DFT results

[r2SCAN] cubic InNa [Fd-3m, #227]: total magnetic moment per atom = 0.00 μ_B/atom
[r2SCAN] tetragonal ThSiS [P4/nmm, #129]: total magnetic moment per atom = 0.00 μ_B/atom
[r2SCAN] trigonal Ir3Li6Sb [P-31m, #162]: total magnetic moment per atom = 0.00 μ_B/atom
[HSE06] monoclinic PtPdP4 [P21/c, #14]: total magnetic moment per atom = 0.00 μ_B/atom
[r2SCAN] LiCoNbS4 [P3m1] (remark: the magnetic order is undecided): total magnetic moment per atom = 0.07 μ_B/atom
[r2SCAN+rVV10] trigonal Ti7C4O4 [P3m1, #156]: total magnetic moment per atom = 0.00 μ_B/atom
[r2SCAN] cubic BiRhCa [F-43m, #216]: total magnetic moment per atom = 0.00 μ_B/atom
[r2SCAN] Ti4GaC3 [R-3m]: total magnetic moment per atom = 0.00 μ_B/atom
[r2SCAN+rVV10] triclinic ScBaTlBr6 [P-1, #2]: total magnetic moment per atom = 0.00 μ_B/atom
[optB86b-vdW] trigonal Cu3Li2H [P-3m1, #164]: total magnetic moment per atom = 0.00 μ_B/atom
[r2SCAN] rhombohedral ZrLi3N2 [R-3m, #166]: total magnetic moment per atom = 0.00 μ_B/atom
[r2SCAN] tetragonal Rh2LiP2 [I4/mmm, #139]: total magnetic moment per atom = 0.00 μ_B/atom
[r2SCAN+rVV10] tetragonal WTa4Te2 [I4/mmm, #139]: total magnetic moment per atom = 0.00 μ_B/atom
[r2SCAN] cubic AlZrAu2 [Fm-3m, #225]: total magnetic moment per atom = 0.00 μ_B/atom
[r2SCAN] tetragonal TcSr2LiO6 [I4/m, #87]: total magnetic moment per atom = 0.00 μ_B/atom
[r2SCAN] orthorhombic Nb3CAs [Cmcm, #63]: total magnetic moment per atom = 0.00 μ_B/atom
[r2SCAN] orthorhombic Zr2VO9P [Aem2, #39]: total magnetic moment per atom = 0.00 μ_B/atom
[r2SCAN] YNiP [P-6m2]: total magnetic moment per atom = 0.00 μ_B/atom
[r2SCAN+rVV10] hexagonal GaTiPt2 [P63/mmc, #194]: total magnetic moment per atom = 0.00 μ_B/atom
[r2SCAN+rVV10] ZnAlAsTe [R3m]: total magnetic moment per atom = 0.00 μ_B/atom
[r2SCAN+rVV10] trigonal PtSbTe [P3m1, #156]: total magnetic moment per atom = 0.00 μ_B/atom
[r2SCAN+rVV10] CoCuAl6Te2 [P4mm]: total magnetic moment per atom = 0.00 μ_B/atom
[r2SCAN+rVV10] clinopyroxene ZnSiO3 [C2/c, #15]: total magnetic moment per atom = 0.00 μ_B/atom
[r2SCAN+rVV10] orthorhombic TeO2 [Fdd2, #43]: total magnetic moment per atom = 0.00 μ_B/atom
[r2SCAN+rVV10] orthorhombic BeICl [Pna21, #33]: total magnetic moment per atom = 0.00 μ_B/atom
[r2SCAN] monoclinic K3P4F3 [P2/m, #10]: total magnetic moment per atom = 0.00 μ_B/atom
[r2SCAN] trigonal TaTiLaO6 [P312, #149]: total magnetic moment per atom = 0.00 μ_B/atom
[r2SCAN+rVV10] trigonal AlSiS3 [P-31m, #162]: total magnetic moment per atom = 0.00 μ_B/atom
[PBEsol] rhombohedral AgPdH2 [R-3m, #166]: total magnetic moment per atom = 0.00 μ_B/atom
[r2SCAN+rVV10] Tl2TiF6 [P-3m1]: total magnetic moment per atom = 0.00 μ_B/atom
[PBE] tetragonal CoTa2Si2 [P4/mbm, #127]: total magnetic moment per atom = 0.00 μ_B/atom
[r2SCAN] hexagonal AlV4GeC2 [P-6m2, #187]: total magnetic moment per atom = 0.00 μ_B/atom